DFT results

Within PBEsol, the (110) surface of Mn3P (space group I-4) (12.4 Å film) (remark: doubtful) is found to have a mean distance to the nearest neighbour of 2.238 Å, a distance between the film's outermost nuclei of 10.93 Å and a shortest distance between two atoms of 2.209 Å.
Within r2SCAN, the (10-10) surface of SnTi2 (space group P63/mmc) (8.1 Å film) is found to have a mean distance to the nearest neighbour of 2.727 Å, a distance between the film's outermost nuclei of 7.176 Å and a shortest distance between two atoms of 2.690 Å.
Within r2SCAN, the (110) surface of LaCa3Ge2 (space group Pmc21) (12.7 Å film) is found to have a mean distance to the nearest neighbour of 2.968 Å, a distance between the film's outermost nuclei of 11.88 Å and a shortest distance between two atoms of 2.832 Å.
The (100) surface of Ru2BaGe2 (space group Fddd) (6.3 Å film) was studied in r2SCAN, where its mean distance to the nearest neighbour equals 2.561 Å, its distance between the film's outermost nuclei equals 4.763 Å and its shortest distance between two atoms equals 2.337 Å.
Within r2SCAN+D3(BJ), a nanosheet of Ti2SiAsTe2 (space group P-4m2) (1 layer) is found to have a mean distance to the nearest neighbour of 2.682 Å, a height between the outermost atoms of 6.587 Å and a lattice constant a of 3.580 Å.
Within r2SCAN, the (001) surface of HfY2P3 (space group I4/mmm) (16.3 Å film) is found to have a mean distance to the nearest neighbour of 2.672 Å, a distance between the film's outermost nuclei of 13.65 Å and a shortest distance between two atoms of 2.628 Å.
A film with its surfaces parallel to the (100) planes of CoRh2W (about 8 Å thick ({0001} on the underlying hexagonal axes), with Ir for the outermost Co) was studied in PBEsol, where its mean distance to the nearest neighbour equals 2.560 Å, its height between the outermost atoms equals 6.495 Å and its distance from a replaced site to the nearest atom of the rest of the film equals 2.558 Å.
The (010) surface of MgCd2S3 (space group Cmc21) (10.6 Å film) was studied in HSE06, where its mean distance to the nearest neighbour equals 2.436 Å, its distance between the film's outermost nuclei equals 8.779 Å and its shortest distance between two atoms equals 2.332 Å.
A (110) film of Sr5MgIn4 (about 9 Å thick, with Ga for the outermost In) was studied in PBEsol, where its mean distance to the nearest neighbour equals 3.344 Å, its height between the outermost atoms equals 5.697 Å and its distance from a replaced site to the nearest atom of the rest of the film equals 3.211 Å.
The (010) surface of BiInS2 (space group C2/m) (5.6 Å film) was studied in r2SCAN, where its mean distance to the nearest neighbour equals 2.562 Å, its distance between the film's outermost nuclei equals 4.015 Å and its shortest distance between two atoms equals 2.447 Å.
The (100) surface of In3PAs2 (space group I-4m2) (8.5 Å film) was studied in r2SCAN, where its mean distance to the nearest neighbour equals 2.582 Å, its distance between the film's outermost nuclei equals 7.020 Å and its shortest distance between two atoms equals 2.525 Å.
The (010) surface of ScYO4 (space group Cm) (8.9 Å film) was studied in HSE06, where its mean distance to the nearest neighbour equals 1.878 Å, its distance between the film's outermost nuclei equals 7.307 Å and its shortest distance between two atoms equals 1.429 Å.
Within r2SCAN, the (110) surface of AlZnCuNi (space group P4mm) (4.1 Å film) is found to have a mean distance to the nearest neighbour of 2.443 Å, a distance between the film's outermost nuclei of 2.241 Å and a shortest distance between two atoms of 2.390 Å.
Within PBEsol, a film with its surfaces parallel to the (110) planes of Zn4Ca5Ge (about 10 Å thick (on the ordered crystal's own axes), with Mg for the outermost Ca) is found to have a mean distance to the nearest neighbour of 2.854 Å, a height between the outermost atoms of 7.419 Å and a distance from a replaced site to the nearest atom of the rest of the film of 2.743 Å.
Within r2SCAN, the (10-11) surface of Al2Ni2Co (space group R-3m) (9.1 Å film) is found to have a mean distance to the nearest neighbour of 2.346 Å, a distance between the film's outermost nuclei of 7.426 Å and a shortest distance between two atoms of 2.298 Å.
Within r2SCAN, the (11-20) surface of Sn2Zn2SrBa (space group P-3m1) (9.2 Å film) is found to have a mean distance to the nearest neighbour of 2.887 Å, a distance between the film's outermost nuclei of 7.103 Å and a shortest distance between two atoms of 2.599 Å.